Computed values

When β-CrLi3F6 is calculated with r2SCAN+U, the nearest-neighbour Li–F distance is 1.83 Å and the nearest-neighbour Cr–F distance is 1.90 Å.